Simulation summary

r²SCAN+rVV10 predicts that RbTlSiSe2S (space group C2/m) has an elastic modulus c46 of 0.3 GPa.
DFT-r2SCAN predicts that monoclinic PdPtCu3 (space group C2/m, #12) has an average Bader volume per Pd atom of 15.2 Å^3, an average Bader volume per Pt atom of 17.0 Å^3 and an average Bader volume per Cu atom of 11.0 Å^3.
DFT-r2SCAN gives hexagonal LaNi4B (space group P6/mmm, #191) an imaginary part of the interband dielectric function at 0.5 eV of 65, an imaginary part of the interband dielectric function at 0.75 eV of 51, an imaginary part of the interband dielectric function at 1 eV of 44, an imaginary part of the interband dielectric function at 1.25 eV of 29, an imaginary part of the interband dielectric function at 1.5 eV of 26 and an imaginary part of the interband dielectric function at 2 eV of 27.
DFT-r2SCAN gives hexagonal Ti3Rh2IrGa3 (space group P-62m, #189) a closest Ti–Rh contact distance of 2.57 Å, a closest Ti–Ir contact distance of 2.63 Å and a closest Ir–Ga contact distance of 2.69 Å.